DFT results

At the r2SCAN+rVV10 level, H2 adsorbed on methylated amorphous SiO2 (a model of SiOCH), with 2.8 Si-CH3 and 1.4 OH per nm², carrying the product of O-H* + Mo(MeCp)(CO)2(NO) → O-Mo(CO)2(NO)* + MeCpH (in-plane cell area 1.45 nm²) (remark: not checked against measurements; one patch of a glass that a learned potential made; the slab may have a lower form) shows a non-dissociative adsorption energy (negative if bound) of -0.05 eV.